Simulation summary

1. (101) SrAgGa₆ surface (P4/mmm), top layer half a layer of Sr, then Ga: r2SCAN meta-GGA tensile surface stress averaged over directions 0.6 N/m
2. Co₆Al₅Ge (Cmmm), neutral Al vacancy, Wyck. 2b, frac. coords. 0.5 0 0, Al-rich environment: r2SCAN meta-GGA (remark: ends as Co on Al's site beside a vacancy of Co) unrelaxed formation energy 3.27 eV, change of net moment 1.7 μB
3. La₂GaN₃ (C2/c): r2SCAN meta-GGA formation energy -1.26 eV/atom
4. Er4Pt9Al24 (P-1), (100) surface, ending in Al over ErPt3Al7: r2SCAN meta-GGA work function 4.44 eV